Computed values

ReSnTeS2Se (Cm), +1.5% biaxial strain in the (010) plane by HISS -> density of states within about 0.4 eV of the Fermi level 0.262 states/eV per atom
HfZrTa4Mo2C6 (Pm), +1.5% biaxial strain in the (010) plane, other dimensions held by r2SCAN -> density of states within about 0.4 eV of the Fermi level 0.272 states/eV per atom, energy relative to the unstrained cell 11.46 meV/atom, mean in-plane stress, positive in tension 9.475 GPa
ZrTi3Se6Te2 (P3m1) by MS-PBEl -> density of states within about 0.4 eV of the Fermi level 0.335 states/eV per atom
Nb2WSi3C6 (P3m1) by HSE06 -> density of states within about 0.4 eV of the Fermi level 0.203 states/eV per atom
TaCo6Ti5 (Cmmm) by r2SCAN -> density of states within about 0.4 eV of the Fermi level 0.657 states/eV per atom, spin polarisation near the Fermi level 68.67 %, largest spin moment on one atom 1.355 μB
Ti2Co5NiAl4 (I4/mmm), +0.5% uniaxial strain along [001] by PBEsol -> density of states within about 0.4 eV of the Fermi level 0.689 states/eV per atom, energy relative to the unstrained cell 0.259 meV/atom, uniaxial stress, positive in tension 0.738 GPa
NbWMn4 (P-3m1) by LDA -> density of states within about 0.4 eV of the Fermi level 1.380 states/eV per atom
ZrVFe3Co (R3m) by r2SCAN (remark: doubtful) -> density of states within about 0.4 eV of the Fermi level 0.889 states/eV per atom, largest spin moment on one atom 2.108 μB
Fe4Ga5Si3 (C2) by r2SCAN (remark: doubtful: the average over energy may be far from the value at the Fermi level itself, and can even change the other way) -> density of states within about 0.4 eV of the Fermi level 0.475 states/eV per atom
TaNbW2Se6Te2 (P3m1) by HSE06 -> density of states within about 0.4 eV of the Fermi level 0.416 states/eV per atom
Hf8Ru3Pt (P4/mmm) by PBEsol -> density of states within about 0.4 eV of the Fermi level 0.884 states/eV per atom, shear modulus (Hill average) 74.28 GPa, Young's modulus (Hill average) 193.4 GPa, elastic constant C11 280.8 GPa, elastic constant C12 104.9 GPa, elastic constant C13 121.3 GPa
ZrIrSi (Pnma) by optB88-vdW -> density of states within about 0.4 eV of the Fermi level 0.532 states/eV per atom
V2W4C3N3 (P3m1), on the lattice of Nb2W4C3N3 by r2SCAN -> density of states within about 0.4 eV of the Fermi level 0.310 states/eV per atom, shear modulus (Hill average) 199.5 GPa, Young's modulus (Hill average) 476.8 GPa, elastic constant C11 541.0 GPa, elastic constant C12 124.8 GPa, elastic constant C13 91.02 GPa
TaNb10 (C2/m), +1.5% biaxial strain in the (001) plane by PBEsol -> density of states within about 0.4 eV of the Fermi level 1.376 states/eV per atom, energy relative to the unstrained cell 3.979 meV/atom, mean in-plane stress, positive in tension 2.627 GPa
PdNi4Cu4In3 (P3m1), at 9 GPa by LDA -> density of states within about 0.4 eV of the Fermi level 0.502 states/eV per atom
SrLaZn2Si2 (C2/c) by r2SCAN -> density of states within about 0.4 eV of the Fermi level 0.445 states/eV per atom, energy relative to the P-3m1 order 22.78 meV/atom
PuTl3 (Pm-3m) by PBEsol+SOC -> density of states within about 0.4 eV of the Fermi level 1.499 states/eV per atom, largest spin moment on one atom 5.051 μB, largest orbital moment on one atom, in size 2.511 μB
Co2Si3Ge (Pn-3m) by MS-PBEl -> density of states within about 0.4 eV of the Fermi level 0.326 states/eV per atom
TaNbPt4 (P-3m1) by AM05 -> density of states within about 0.4 eV of the Fermi level 1.062 states/eV per atom
MgNi2O4 (I4_1/a), no spin by rSCAN -> density of states within about 0.4 eV of the Fermi level 0.967 states/eV per atom
Nb2Cu3Ni (P6_3/mmc), on the lattice of Nb2Cu3Al by vdW-DF2 -> density of states within about 0.4 eV of the Fermi level 1.082 states/eV per atom
Ti4Ru3Cu (Pmmm) by PBEsol -> density of states within about 0.4 eV of the Fermi level 0.611 states/eV per atom
AlBNSb (P3m1) by r2SCAN+rVV10 -> density of states within about 0.4 eV of the Fermi level 0.226 states/eV per atom
WPO4F (C2/c), +1% biaxial strain in the (001) plane by r2SCAN -> density of states within about 0.4 eV of the Fermi level 0.683 states/eV per atom, energy relative to the unstrained cell 0.783 meV/atom, mean in-plane stress, positive in tension 1.280 GPa
Nb4CoPt3Si4 (Pm) by r2SCAN -> density of states within about 0.4 eV of the Fermi level 0.526 states/eV per atom
Zr2V4Mo2Si3Ge (C2), on the lattice of Zr2Ta4Mo2Si3Ge by N12 -> density of states within about 0.4 eV of the Fermi level 1.087 states/eV per atom
Mg4Ta2Pd3Pt3 (P4/mmm) by r2SCAN -> density of states within about 0.4 eV of the Fermi level 0.421 states/eV per atom
Ta3WB4 (P-1) by PBEsol -> density of states within about 0.4 eV of the Fermi level 0.280 states/eV per atom, energy relative to the Cm order 2.025 meV/atom
TaW3S5Te3 (P3m1), -0.75% biaxial strain in the (0001) plane by LDA -> density of states within about 0.4 eV of the Fermi level 0.223 states/eV per atom
CuPTe3 (P42/mnm), -1.5% biaxial strain in the (001) plane by HSE06 -> density of states within about 0.4 eV of the Fermi level 0.308 states/eV per atom
HfZrTaO6 (Cmmm) by AM05 -> density of states within about 0.4 eV of the Fermi level 0.514 states/eV per atom
Ta2VRu3 (P6_3/mmc), on the lattice of Ta2VFe3 by PBEsol -> density of states within about 0.4 eV of the Fermi level 0.945 states/eV per atom